Simulation summary

Calculations on Mo_Ni substitution at the Σ3 (111)[11̄0] STGB in CsCl-type NiAl (solute coverage of 1.76 nm⁻²) with PBEsol (remark: not checked against measurements) yield a segregation energy from the same sort of site in bulk NiAl (negative if bound) at the most stable site of -0.28 eV.